Simulation summary

Task: estimate the HSE06 result for N on O's site in amorphous InGaZnO4 of low density (5.53 g/cm³) (mean over sites) (remark: a learned potential made the glass; not checked against measurements, and a related check on crystals missed; a single hole may be bound too weakly).
Answer: donor ionization energy (+/0) 0.84 eV, charge-state transition level (0/−) under the CBM 0.90 eV, charge-state transition level (+/0) referenced to the VBM 1.66 eV and acceptor ionization energy (0/−) 1.60 eV